Computed values

## TaWMoP₃ (Amm2, #38), [100] axis strained uniaxially by +1.2%
PBEsol results
density of states within about 0.2 eV of the Fermi energy: 0.424 states/eV per atom
E_strained − E_unstrained: 2.335 meV atom⁻¹
uniaxial stress (+ tensile, − compressive): 4.181 GPa

## In₂GaPSb₂ (P3m1, #156)
LDA results
E_form: -0.12 eV atom⁻¹

## ordered In₀.₈Al₀.₂N (R3̄m, #166)
PBE results
density: 7.625 g cm⁻³
average nearest-neighbour interatomic distance: 2.277 Å
a: 3.240 Å
unit-cell parameter c: 39.98 Å
mean distance between the indium site and the 6 closest atoms: 2.332 Å

## ZrSnGe4Si2O16 (Cm), -0.8% uniaxial strain along [001]
r2SCAN results
directional harmonic mean hole mass ⟨1/m_h*⟩⁻¹: 1.473 m0
E_strained − E_unstrained: 0.685 meV atom⁻¹
uniaxial stress (+ tensile, − compressive): -2.500 GPa

## PtCu2Al2 (R3m)
LDA results
density of states within about 0.2 eV of the Fermi energy: 0.384 states/eV per atom

## ordered Mg₀.₅Zn₀.₅FeF₅ (C2, #5)
r2SCAN results
remark: not the ground state
mean distance between the iron site and the 6 closest atoms: 1.933 Å

## GeAsSe, two-dimensional (2D) nanosheet
HSE06@PBE results
ionization potential (IP): 6.18 eV

## ordered Ta₀.₅Nb₀.₅N (Pmmn, #59), at a pressure of 5 GPa
PBE results
density of states within about 0.2 eV of the Fermi energy: 0.420 states/eV per atom

## gallium(II) sulfide, two-dimensional (2D) nanosheet, constrained to the GaSe lattice
r2SCAN results
ionization potential (IP): 6.23 eV

## Ni4BiB3O10 (Cm)
r2SCAN results
total magnetic moment per atom: 0.00 Bohr magnetons per atom

## NbMoO₄, two-dimensional (2D) nanosheet
PBEsol results
workfunction: 7.36 eV

## BiScSTe₂, two-dimensional (2D) nanosheet, both in-plane lattice constants changed by +3%
GLLB-SC results
theoretical direct band gap: 1.555 eV

## InLiO (P4/mmm, #123)
rev-vdW-DF2 results
bulk modulus: 70 GPa

## Ba2BiTaO6 (R-3)
optB88-vdW results
cell volume per atom: 16.2 Å³/atom

## ScTaPd₆ (P4/mmm, #123), [110] axis strained uniaxially by +3%
PBEsol results
cell volume per atom: 15.3 Å³/atom

## YGa₂BN₄ (P3m1, #156)
PET-MAD-S 1.6 (machine-learned potential) results
E_form: -0.57 eV atom⁻¹

## AgSn₂ (Fm3̄m, #225)
MS2 results
remark: doubtful
density of states within about 0.2 eV of the Fermi energy: 0.511 states/eV per atom
mean Fermi speed: 10.49 10⁵ m/s

## Mn₂CoPdNi₄ (Pmmm, #47)
MACE-MPA-0 (machine-learned potential) results
E_form: -0.08 eV atom⁻¹

## CaPbV₂O₆ (Amm2, #38)
PBE+U results
E_form: -2.51 eV atom⁻¹

## W₃PtSi₅ (Imm2, #44)
SevenNet-0 (machine-learned potential) results
E_form: -0.43 eV atom⁻¹

## AlBNP (P3m1, #156), constrained to the AlBNAs lattice
HSE06 results
theoretical direct band gap: 1.916 eV

## hafnium germanate (Pmmn, #59)
PBE results
remark: doubtful
directional harmonic mean hole mass ⟨1/m_h*⟩⁻¹: 3.453 m0

## ordered Na₃.₅Li₀.₅B₂O₅ (P1, #1)
PBE results
remark: doubtful
directional harmonic mean hole mass ⟨1/m_h*⟩⁻¹: 6.712 m0

## niccolite (nickel arsenide), (101̄0) plane strained biaxially by +2%
PBEsol results
frequency of the lowest Γ-point optical mode (negative values denote imaginary frequencies): 109.6 cm^-1